crystal & space group & case & method & remark & result \\
\hline
rutile SnO$_2$ & P4$_2$/mnm, no. 136 & N$_\text{O}$ defect, defects of charge -1 at 1×10²⁰ cm⁻³, no scattering by free electrons or holes, mean over crystal directions & r2SCAN + T-matrix and Boltzmann transport & this method missed its lab check on dopants that give free carriers; the defect's scattering is probably a little low & κ$_L$ (300 K, defect IFC perturbation only) 44.4 W/(m·K) \\
ZrN & Fm$\bar{3}$m, no. 225 & free-standing 0.65 nm thick (110) film, 4-layer slab at 300 K, current in the [001] direction & PBEsol on rescaled r2SCAN geometries & not checked against measurements; functionals differ widely on its moments & ballistic Landauer conductance per unit width at μ − E$_F$ = -0.2 eV 5.51 G₀/nm; ballistic Landauer conductance per unit width at μ − E$_F$ = -0.1 eV 4.96 G₀/nm; ballistic Landauer conductance per unit width at μ − E$_F$ = +0.1 eV 4.64 G₀/nm; ballistic Landauer conductance per unit width at μ − E$_F$ = +0.2 eV 5.86 G₀/nm \\
the gas-phase ligand exchange Si(CH3)4 + Si2H6 → SiH(CH3)3 + CH3SiH2SiH3 & - & - & transition-state theory with Eckart tunneling on ωB97M-V//ωB97X-D3(BJ) & not checked against measurements & log₁₀ reaction probability per collision (100 °C, high-pressure limit) -46.2; log₁₀ reaction probability per collision (200 °C, high-pressure limit) -37.6; log₁₀ reaction probability per collision (300 °C, high-pressure limit) -31.9; log₁₀ reaction probability per collision (400 °C, high-pressure limit) -27.9 \\
gas-phase reaction TaF3(OH)2 → TaF3(OH) + OH & - & - & a collision-limit estimate on r2SCAN-D4//PBE0-D3(BJ) & not checked against measurements & maximum possible log10 k∞ at 200 °C, k∞ in s⁻¹ -34.0; maximum possible log10 k∞ at 300 °C, k∞ in s⁻¹ -24.9; maximum possible log10 k∞ at 400 °C, k∞ in s⁻¹ -18.5 \\
A15 V3Sb & Pm-3n & r2SCAN structure & LAK + Boltzmann transport with a constant mean free path & the same calculation in r2SCAN missed its lab check & apparent carrier concentration from the magnitude of the mean Hall coefficient at 295 K 0.645 ×10²² cm⁻³; Hall-effect mobility at 295 K per nm of carrier mean free path 2.83 cm² V⁻¹ s⁻¹ \\
gas-phase dissociation ZrCpBr2⁺ → ZrBr2 + Cp⁺ & - & - & ωB97M-V//ωB97X-D3(BJ) & not checked against measurements & energy change on dissociation at 0 K 6.24 eV \\
the gas-phase reaction BMe(OMe)2 → B(OMe)2 + Me & - & - & a collision-limit estimate on CCSD(T)//PBE0-D3(BJ) & not checked against measurements & maximum possible log10 k∞ at 200 °C, k∞ in s⁻¹ -30.1; maximum possible log10 k∞ at 300 °C, k∞ in s⁻¹ -21.6; maximum possible log10 k∞ at 400 °C, k∞ in s⁻¹ -15.7 \\
rupture of the Si–Si bond in Si(SiH$_3$)F$_2$-SiH$_3$ (a cluster representing silicon) on acid hydrolysis with H$_3$O⁺ in aqueous medium & - & adduct-free direct pathway, 1 M etchant, 3 added explicit waters & r2SCAN-D4/SMD//B3LYP-D4 & this method missed its lab check; probably too high, as the hydronium must stay beside the bond & Δ‡G at 25 °C (greatest increase from the reactants or any preceding local minimum) 146.8 kJ/mol; log10 of the reaction rate per bond in 1/s from the Eyring equation at 25 °C with 1 M etchant -12.9 \\
clean Co(0001) surface & - & reaction Ru(EtCp)2 → Ru(EtCp)* + EtCp* (Ru(EtCp)2 = bis(ethylcyclopentadienyl)ruthenium) at a full inhibitor layer of aniline (bound by aniline → C6H6N* + ½ H2; 2.0 per nm²), cell footprint 1.47 nm², gas pressure set to 10 Pa & transition-state theory on r2SCAN+rVV10 & not checked against measurements; from a constrained structure, not a true saddle; the inhibitors move aside, over an unknown barrier; the product can fall back, so it assumes a further step that takes 1 s; with estimated vibrations & log10(r$_{net}$ / s⁻¹) per site at 150 °C, competing reactions neglected -13.1; log10(r$_{net}$ / s⁻¹) per site at 250 °C, competing reactions neglected -11.9; log10(r$_{net}$ / s⁻¹) per site at 350 °C, competing reactions neglected -12.0 \\
Ba–Bi pair (neutral atoms, isolated) & - & lowest-energy electronic solution found, vs. two non-interacting atoms & scalar-relativistic Hartree-Fock & not checked against measurements & interaction energy at a separation of 0.4 Å 9653.4 eV; interaction energy at a separation of 0.45 Å 6816.6 eV; interaction energy at a separation of 0.5 Å 4973.3 eV; interaction energy at a separation of 0.6 Å 2771.2 eV; interaction energy at a separation of 0.7 Å 1627.9 eV; interaction energy at a separation of 0.8 Å 1009.3 eV \\
zinc-blende InP & F$\bar{4}$3m, no. 216 & Se$_\text{P}$ defect, q = +1, n$_{def}$ = 1 × 10²⁰ cm⁻³, no scattering by free carriers & PBEsol (partly with r2SCAN force constants) + T-matrix and Boltzmann transport & the same calculation in r2SCAN missed its lab check on dopants that give free carriers; the defect's scattering is probably a little low & average inverse relaxation time for phonon-defect scattering at 0.5 THz 0.018 ns⁻¹; average inverse relaxation time for phonon-defect scattering at 1 THz 0.67 ns⁻¹; average inverse relaxation time for phonon-defect scattering at 1.5 THz 17 ns⁻¹; average inverse relaxation time for phonon-defect scattering at 2 THz 19 ns⁻¹; average inverse relaxation time for phonon-defect scattering at 3 THz 3.7 ns⁻¹ \\
gas-phase dissociative ionization e⁻ + SiMe3(vinyl) → SiMe3⁺ + C2H3 + 2 e⁻ & - & - & B2GP-PLYP-D3(BJ)//ωB97X-D3(BJ) & not checked against measurements & E$_{th}$ (thermochemical, 0 K) 10.42 eV \\
an O vacancy with added 2 F near the interface of Al2O3 on Al0.25Ga0.75N(0001) & - & 1.1 Å into the amorphous Al2O3 from interface 2, the N face, (000-1), of Al0.25Ga0.75N against Al2O3 & HISS & one site in one model; shallow levels aren't counted & charge state stable throughout the band gap of Al$_{0.25}$Ga$_{0.75}$N 0.00 e \\
gaseous Si(OMe)2(OiPr)⁺ & - & singlet, cation of: isopropoxodimethoxosilicon & ωB97X-D3(BJ) & - & zero point energy (ZPE) 5.095 eV \\
beta-Si$_3$N$_4$ & P6$_3$/m, no. 176 & (C$_\text{Si}$–C$_\text{N}$) defect complex, charge +1, on the N site with 3 Si at 1.73 Å, atom: Si with 3 N at 1.72 to 1.74 Å and 1 C at 1.93 Å, 1.9 Å from the defect & r2SCAN ΔSCF & such values missed their lab check; the frozen core may make Si's shifts 10 to 20% too large & Si 2p core-level shift (CLS) referenced to the ideal bulk crystal 0.29 eV; initial-state contribution to the Si 2p core-level shift relative to the perfect crystal 0.42 eV; screening contribution to the Si 2p binding-energy shift with respect to the pristine crystal -0.13 eV \\
underdense amorphous InGaZnO$_4$ of density 4.75 g/cm³ & - & O atom (bonded to 1 In and 2 Zn; 2.81 Å from the defect) at an O vacancy (charge +2; the missing O was bonded to 3 In; nearest metals In at 2.4 Å, In at 2.6 Å, In at 2.9 Å, Zn at 3.1 Å and In at 4.0 Å) & LAK on r2SCAN geometries & such values missed their lab check; a learned potential made the glass & ¹⁷O C_Q 6.21 MHz \\
otherwise H-covered Si(001)-2×1 & - & band of the Si-Cl stretch of Cl bonded to Si (the lower in wavenumber of 2 such; 2 modes per cell) at the reacting site after the step SiH2Cl2(g) → SiH2Cl* + Cl* (at the two atoms of one dimer (bare Si and bare C)), 2.4 nm² cell & DFT-PBEsol & the product may have lower forms; less sure, as it couples to atoms that were held & harmonic freq. (intensity-weighted avg.) 512 cm-1 \\
gaseous TaCl2(NMe2) & - & name: dichloro(dimethylamido)tantalum & B2GP-PLYP-D3(BJ)//ωB97X-D3(BJ) & a ground state's spin is unsure & singlet–triplet splitting ΔE$_{ST}$ (triplet minus singlet, no ZPE) 0.09 eV \\
densified a-SiO$_2$ & - & one NO molecule & r2SCAN on r2SCAN+rVV10 geometries & not checked against measurements; the glass is a bond-switching model; the search can miss sites where the gas takes an electron or reacts & solution energy at the most stable site (relative to the free gas, negative if bound, median of 5 cells) 0.10 eV \\
the reaction CH3N(CH2)CH2* → CH3N(CH)CH2* + H* on Al-terminated RuAl(100) & - & - & optB88-vdW//rev-vdW-DF2 & not checked against measurements & ΔE of reaction with adsorbates at infinite separation 0.65 eV \\
gas-phase dissociative electron attachment e⁻ + GaCl2(OtBu) → GaCl2 + OtBu⁻ & - & - & B2GP-PLYP-D3(BJ)//ωB97X-D3(BJ) & not checked against measurements & E$_{th}$ (thermochemical, 0 K) 2.05 eV \\
adsorbed SiCl$_2$I on Si–Ti-terminated C54-TiSi$_2$(131) (lattice constants ordered a < b < c) & - & - & r2SCAN+rVV10//rev-vdW-DF2 & the same calculation in rev-vdW-DF2 missed its lab check & formation energy referenced to gas-phase HCl, SiH$_4$, HI and H$_2$ -4.74 eV \\
H-covered Al0.25Ga0.75N(0001) & - & reaction Mg(C5H5)2(g) + H* → MgC5H5* + C5H6(g) (exchange with a surface group; the molecule's C atom bonds to the surface group's H atom, and the rest of the molecule stays on the surface) at a surface Ga atom, H on three top atoms in four, 1.04 nm² cell & r2SCAN+rVV10 & crowded by its periodic images; one random arrangement of the alloy; other bonds change too & Bader charge on the reacting Ga atom in the transition state 0.80 e; Bader charge on the reacting H atom in the transition state 0.05 e; Bader charge on the reacting Mg atom in the transition state 1.65 e \\
HCO(a) → CH(a) + O(a) on the Si-terminated (10$\bar{1}$2) face of TaSi$_2$ & - & - & rev-vdW-DF2 & not checked against measurements; the surface itself rearranges & ΔE of reaction with adsorbates at infinite separation -1.88 eV \\
clean Cu(111) surface & - & reaction Et2S2 → C2H5S* + C2H5S* (Et2S2 = diethyl disulfide), cell footprint 0.88 nm², gas pressure set to 10 Pa & transition-state theory on optB88-vdW//r2SCAN+rVV10 & r2SCAN+rVV10 missed its lab check on sticking probabilities; crowded by its periodic images & Arrhenius activation energy at 250 °C, relative to the adsorbed state 0.17 eV; lg(k/s⁻¹) for the reaction starting from the adsorbed state, 250 °C 11.4; log10 of the back-reaction rate constant in s⁻¹ at 250 °C -0.1; log10 of the reaction probability at 250 °C 0.0 \\
adlayer of dmpd on Ru(10-11) & - & 1.59 nm² cell, dmpd: 2,4-dimethylpentadienyl & rev-vdW-DF2 & a forced packing, past saturation & electron work function at a surface coverage of 3.2 nm⁻² 3.67 eV; layer-averaged Bader charge of the adsorbates at a surface density of 3.2 nm⁻² -0.53 e; electron work function at a surface coverage of 3.8 nm⁻² 3.50 eV; layer-averaged Bader charge of the adsorbates at a surface density of 3.8 nm⁻² -0.54 e \\
cleavage of SiH$_3$SiHSiH$_3$* into SiH$_3$SiH* and SiH$_3$* on PtSi(011) terminated by Si (axis convention b < a < c) & - & - & rev-vdW-DF2 & an earlier saddle may be higher & length of the breaking Si-Si bond at the TS 3.04 Å; magnitude of the TS imaginary frequency with the slab atoms held fixed 44 cm-1; Q$_{ads}$^TS (Bader, net) 0.54 e; ZPE difference between transition state and initial state -0.03 eV \\
m-HfO$_2$ & - & (Va$_\text{O}$–C$_\text{O}$) defect complex, charge 0, on the O site with 3 Hf at 2.04 to 2.14 Å and the O site with 4 Hf at 2.14 to 2.25 Å, atom: Hf with 5 O at 2.05 to 2.30 Å and 1 C at 2.08 Å, 2.1 Å from the defect & HSE06 ΔSCF on r2SCAN geometries & such values missed their lab check, which had only other elements; the frozen core may make Hf's shifts 10 to 20% too large & Hf 4f core-level shift (CLS) referenced to the ideal bulk crystal -1.07 eV \\
gas-phase dissociative ionization e⁻ + RhCp(CNMe) → Rh(CNMe) + Cp⁺ + 2 e⁻ & - & CNMe: methyl isocyanide & ωB97M-V//ωB97X-D3(BJ) & not checked against measurements; a ground state's spin is unsure & E$_{th}$ (thermochemical, 0 K) 11.17 eV \\
t-ZrO$_2$ (110) slab in vacuum (P42/nmc, 6 cation layers) & - & indices referred to a 3.6 × 3.6 × 5.2 Å cell, 1 × (2 N substituting for 3 O) per 26 Å² surface cell on each side & HSE06 on r2SCAN+rVV10 geometries & not checked against measurements; it may have no barrier to the lower form; only metastable & surface energy (mean of both faces, relative to the crystal and free NH3 and H2O at 0 K) 4.58 J m-2; ΔE vs. bulk m-phase (P21/c) and free NH$_3$ and H$_2$O at 0 K 1356.1 meV per cation; E$_{sub}$ per 2 N replacing 3 O (bare film reference, NH$_3$ source, H$_2$O by-product, negative if favorable) 4.618 eV; absolute vacuum-level difference between the two surfaces 1.84 eV; IE shift vs. bare film (from bulk E$_v$, avg. of both faces) -0.74 eV \\
IrAl & Pm-3m & free-standing 4.02 nm thick (110) film, 19 atomic layers, 300 K, current along [001] & PBEsol + non-self-consistent spin-orbit coupling on rescaled r2SCAN geometries & not checked against measurements & ballistic conductance divided by width (G$_b$/W) 19.2 G₀/nm; ballistic conductance per unit cross-sectional area 0.370 ×10¹⁵ S/m²; ballistic conductance per unit area relative to bulk 1.14; σ/σ$_{bulk}$ (same constant τ) 0.889 \\
MoSi$_2$ & I4/mmm, no. 139 & free-standing 0.95 nm diameter [110] nanowire, 24 atoms/cell, cell formula Mo$_8$Si$_{16}$ & PBEsol on rescaled r2SCAN geometries & partly reconstructed from the ideal cut; functionals differ widely on its moments & DOS at E$_F$ 0.776 states/(eV atom) \\